Calculated properties

## amorphous GeSe2, reaction Se-Se + HCl → Se-Cl + H-Se of one molecule with one Se-Se bond, at one 2.4 Å bond picked for a low transition state, with the attacked Se bonded to 1 Ge and 1 Se, and the leaving Se to 1 Ge and 1 Se at an angle of 94° to the bond, at the transition state
r²SCAN+rVV10 results
remark: a learned potential made the glass; the highest of 2 saddles
Bader charge on Se at the site of attack: -0.05 e
partial charge (Bader) on the leaving Se: -0.15 e
Bader charge of the molecule-derived Cl: -0.56 e
Bader effective charge of the H atom that undergoes transfer: -0.03 e